Calculated properties

* the reaction Ti(NH)* → Ti* + NH* on N/Ti-terminated TiN(100): r²SCAN+rVV10//rev-vdW-DF2 (remark: this method puts whole depositions too far uphill) reaction energy (each species adsorbed separately) 2.11 eV
* GaN(1-100)–SiO2 interface structure, Si atom (bonded to 4 O at 1.58 to 1.61 Å; 5.4 Å into the amorphous SiO2 from the interface) in a stack: HSE06 (remark: one small model of the interface) intrinsic-atomic-orbital (IAO) charge of Si (ground state) 1.86 e
* hexagonal close-packed Ru(10-10) with randomly deposited, annealed O at an areal density of 16.3 atoms/nm², mean of 2 samples, cut with its top layer 0.78 Å above the next, 92 Å² surface cell: r2SCAN (remark: not checked against measurements) fraction of reflected electrons that keep their in-plane wavevector 0.36, fraction of electrons reflected into another band 0.56
* ordered Hf0.5Zr0.5O2 [Pc], substitutional Y impurity at the Hf site (YHf), an ordered alloy, in its lowest form at each charge: HSE06 (remark: not checked against measurements) change in formation energy at a hydrostatic volume change of -1.5% (charge -1, Fermi level at the valence band top) 149 meV, change in formation energy at a hydrostatic volume change of +1.5% (charge -1, Fermi level at the valence band top) -140 meV, change in formation energy at -2% biaxial strain in the (001) plane (charge -1, Fermi level at the valence band top) 251 meV, change in formation energy at +2% biaxial strain in the (001) plane (charge -1, Fermi level at the valence band top) -218 meV, change in formation energy at -1% strain under uniaxial stress along [100] (charge -1, Fermi level at the valence band top) 13 meV, change in formation energy at +1% strain under uniaxial stress along [100] (charge -1, Fermi level at the valence band top) -11 meV
* c-In2O3, substitutional S impurity at the O site (SO), net spin 1 μB at charge +1 and 0 μB at charge 0: HSE06 (remark: one charge is never the lowest (negative U)) mass-weighted displacement ΔQ between the charge states (+1/0) 3.39 amu^½ Å, largest displacement of an atom between the charge states (+1/0) 0.33 Å
* amorphous InGaZnO_x (In/Ga/Zn molar ratio 10/1/1), O atom (neighbours In at 2.12 Å (which has 5 O), In at 2.14 Å (5 O), In at 2.20 Å (5 O), Zn at 2.32 Å (5 O)), defect-free, quenched sample 1: HSE06 ΔSCF on r²SCAN geometries (remark: not checked against measurements; a learned potential made the glass) core-level O 1s binding-energy shift (relative to its element's mean in the defect-free film) 0.24 eV
* AlF2(ads) → AlF(ads) + F(ads) on Al-terminated γ-TiAl(110): RPBE//rev-vdW-DF2 activation barrier from the adsorbed reactant 0.58 eV
* amorphous InGaZnO4 of low density (5.53 g/cm³), Zn atom (bonded to 4 O; 2.83 Å from the defect) at interstitial H (charge +1; as a hydroxyl; nearest metals In at 2.5 Å, Zn at 2.6 Å, Zn at 2.8 Å, Ga at 2.9 Å and Zn at 3.2 Å): r2SCAN (remark: not checked against measurements; a learned potential made the glass; without the cell's charged background, about 0.2 eV higher per unit of positive charge; with the core hole its sign may differ) initial-state Zn 1s binding-energy shift (relative to its element's mean in the defect-free film) 0.12 eV, initial-state Zn 1s binding-energy shift (relative to the same atom without the defect) 0.11 eV
* interstitial O in amorphous In-Zn oxide (In:Zn = 5:1), at a site where it rests at charge 0 as a peroxide ion, with O bonded to Zn at 2.05 Å, In at 2.30 Å, In at 2.37 Å, and O bonded to In at 2.12 Å, In at 2.23 Å, In at 2.39 Å, Fermi level at the conduction band minimum, against ½O2: DD-PBE0 (remark: a learned potential made the glass; not checked against measurements, and a related check on crystals missed; a single hole may be bound too weakly; one site in one model; includes a lasting rearrangement of the glass) formation energy (charge -1) 0.00 eV
* CCHCHCHC* on Al/Sc-terminated Al3Sc(111): RPBE//rev-vdW-DF2 (remark: the same calculation in rev-vdW-DF2 missed its lab check) formation energy (against CH4(g) and H2(g)) 7.43 eV
* alpha-Al2O3 [R-3c], N on O's site next to N on O's site, charge +2, spin 1, about C1 symmetry, nucleus: O with 4 Al at 1.85 to 2.01 Å, 3.24 Å from the atom with the most spin: HSE06 net p spin on the atom (in its PAW sphere) 0.022 electrons
* adsorbate-free Si(100) with tilted dimers in a p(2×2) arrangement, band of the skeletal bend at CH2 bonded to C and N (one mode per cell) at the reacting site after the step Hf(NEtMe)4 → Hf(NEtMe)3* + NEtMe*, 1.2 nm² cell: PBEsol (remark: not checked against measurements; the product may have lower forms) infrared intensity (per cell, field normal to the surface) 0.2 km/mol
* 6-atom manganese nucleus on the surface of monolayer MoS2, lowest form found, unreacted with the surface: HSE06+D3(BJ)//r²SCAN+rVV10 (remark: the same calculation in r2SCAN+rVV10 missed its lab check; rests on an intact structure that is metastable against reacting with the surface) energy to split into adsorbed clusters of 4 and 2 atoms 1.41 eV
* amorphous In-Zn-O with In:Zn = 1:2, O atom (bonded to 1 In and 2 Zn; 3.59 Å from the defect) at an O vacancy (charge +2; the missing O was bonded to 2 In and 2 Zn; nearest metals In at 2.2 Å, Zn at 2.3 Å, Zn at 2.4 Å, In at 2.6 Å and Zn at 3.4 Å): r2SCAN (remark: not checked against measurements; a learned potential made the glass; includes a lasting rearrangement of the glass; without the cell's charged background, about 0.2 eV higher per unit of positive charge; with the core hole its sign may differ) initial-state O 1s binding-energy shift (relative to its element's mean in the defect-free film) -0.18 eV, initial-state O 1s binding-energy shift (relative to the same atom without the defect) 0.12 eV
* polar orthorhombic (Pca21) Hf0.5Zr0.5O2 with Ho on 6.25% of the cation sites and compensating vacancies on 1.56% of the O sites, stress-free, one quasi-random Hf15Zr15Ho2O63 cell, single domain, axis 1 the long one and 3 along the polarization as counted from fluorite: PBEsol (remark: not checked against measurements) piezoelectric constant e33 -1.33 C/m², piezoelectric constant e31 -1.23 C/m², piezoelectric constant e32 -1.49 C/m², piezoelectric constant e15 -0.19 C/m², piezoelectric constant e24 0.70 C/m²
* an isolated pair of neutral Ba atoms, lowest electronic state found, relative to the separate atoms: scalar-relativistic MP2 (remark: not checked against measurements; less sure, as one determinant describes the pair poorly) interaction energy (1.2 Å apart) 183.1 eV, interaction energy (3 Å apart) 1.515 eV, interaction energy (3.25 Å apart) 1.257 eV
* HfO2 (Pca2₁) doped with Ce at 6.25% of the cation sublattice, (111) film at 0% biaxial strain, one quasi-random Hf30Ce2O64 cell: r²SCAN+rVV10 mean Born effective charge of Ce 5.46 e, mean Born effective charge of Hf 5.24 e, mean Born effective charge of O -2.63 e
* tetragonal (P42/nmc) Hf0.5Zr0.5O2 with In on 6.25% of the cation sites and Ta on 6.25% of the cation sites, stress-free, one quasi-random Hf14Zr14In2Ta2O64 cell: r2SCAN (remark: not checked against measurements) mean optical permittivity 4.91
* gaseous SiF(NH3), name: amminefluorosilicon: r²SCAN-D4//ωB97X-D3(BJ) (remark: not checked against measurements) vertical ionization energy 6.24 eV, adiabatic ionization energy 6.13 eV, adiabatic electron affinity (the anion is in loosely held pieces) 0.39 eV, anion vertical detachment energy (the anion is in loosely held pieces) 1.37 eV
* bcc W(110) with 7.9 × 10¹⁴ atoms/cm² of randomly deposited H after a post-deposition anneal, mean of 2 samples, 114 Å² surface cell: r2SCAN mean W-H bond length between added atoms and the substrate 1.99 Å
* bare molybdenum(110), inhibitor layer of CF3COOH (bound by CF3COOH → C2OF3* + O* + ½ H2), 1.54 nm² cell, 0.7 molecules per nm²: r²SCAN+rVV10 (remark: the first product reacted further) mean length of the O-Mo bonds to the surface 2.11 Å, mean length of the C-Mo bonds to the surface 2.28 Å, mean Bader charge of a molecule's largest adsorbed fragment -1.42 e, change in the cell's dipole moment from the uninhibited surface (positive if its positive end points outward) -0.19 e Å
* clean RuAl(110) slab, surface Al atom (bonded to 6 Ru and Al, and to F of the adsorbate; 0.1 Å above the adsorbate-free surface's top heavy atom) beside reacted WF6 (split into F4W (on Al and Ru) and 2 × F (on Al and Ru)), coverage 1.00 per nm²: PBEsol ΔSCF on r²SCAN+rVV10 geometries (remark: its lab check passed, but had no case like this; its calibration, in a metal, may not carry over; other products may be lower) core-level Al 2p3/2 binding energy (from the Fermi level, calibrated to one measured line) 72.46 eV
* gas-phase reaction SbH2(SH) → SbH + H2S: ωB97M-V//PBE0-D3(BJ) (remark: not checked against measurements) reaction enthalpy at 298 K 126.1 kJ/mol, Gibbs energy of reaction at 298 K and 1 bar 89 kJ/mol, Gibbs energy of reaction at 500 K and 1 bar 63 kJ/mol, Gibbs energy of reaction at 700 K and 1 bar 38 kJ/mol
* Ir_Ti in a-Ti47N33O20, mean over sites: r2SCAN (remark: not checked against measurements; a learned potential made the glass) substitution energy (against bulk Ir and bulk Ti) 3.83 eV
* initially clean wurtzite ZnO(10-10) surface after adsorption of 0.7 HBr molecules per nm², 1.34 nm² cell: r²SCAN+rVV10 highest occupied level of the slab (relative to vacuum) -6.04 eV, lowest unoccupied level of the slab (relative to vacuum) -4.75 eV
* Σ9 (110)/(-7-78)[1-10] asymmetric tilt grain boundary in bcc Ta: r2SCAN (remark: not checked against measurements; may depend on the cell's size) work of separation to the crystal's plain, relaxed faces 4.15 J/m²
* Al3Nb [I4/mmm], O interstitial defect (O_i), under 1 bar of O2, if no compound forms: r2SCAN (remark: not checked against measurements; beyond the dilute limit, so only a formal value) log10 of the solubility in O atoms per host atom (100 °C) 16.5, log10 of the solubility in O atoms per host atom (400 °C) 7.1, log10 of the solubility in O atoms per host atom (800 °C) 2.8
* an O vacancy near the interface of amorphous Al2O3 on amorphous InGaZnO4, 0.4 Å into the amorphous Al2O3 from interface 2, total charge 0, reaction: the O vacancy + H2 → 2 H on its cations: r²SCAN+rVV10 + transition-state theory with a kT/h prefactor (remark: one path at one site in one model; the H2 is bound to the site; not checked against measurements) log10 of the zero-point-corrected reverse rate per second (at 125 °C) 0.7, log10 of the zero-point-corrected reverse rate per second (at 400 °C) 5.9
* Hf0.5Zr0.5O2 (Pca2₁) doped with Ce at 6.25% of the cation sublattice, (111) film at -2% biaxial strain, one quasi-random Hf15Zr15Ce2O64 cell, single domain, axis 1 the long one and 3 along the polarization as counted from fluorite: PBEsol (remark: not checked against measurements) piezoelectric constant e33 -1.88 C/m², piezoelectric constant e31 -1.14 C/m², piezoelectric constant e32 -1.66 C/m², piezoelectric constant e15 -0.10 C/m², piezoelectric constant e24 0.79 C/m²
* a-HfO2 with a surface OH coverage of 6.7 per nm², reaction O-H* + RuO4 → O-RuO3(OH)*, 1.19 nm² cell: rev-vdW-DF2//r²SCAN+rVV10 (remark: not checked against measurements; one patch of a glass that a learned potential made) reaction energy (from the separated reactants to the adsorbed products) 0.23 eV
* dissociative electron attachment to gas-phase CH2I yielding CHI⁻ + H: B2GP-PLYP-D3(BJ)//ωB97X-D3(BJ) (remark: not checked against measurements) thermochemical threshold energy at 0 K 2.73 eV
* amorphous In-Ga-Zn oxide (In:Ga:Zn = 3:1:1), 10 O atoms (those within 4 Å of the defect) at interstitial H (charge -1; as H on metal; nearest metals Zn at 1.7 Å, In at 1.9 Å, Zn at 2.3 Å, In at 2.7 Å and In at 3.3 Å): r2SCAN (remark: not checked against measurements; a learned potential made the glass; usually not the lowest form at this charge; includes a lasting rearrangement of the glass; without the cell's charged background, about 0.2 eV higher per unit of positive charge) mean initial-state O 1s binding-energy shift (relative to the same atoms without the defect) -0.14 eV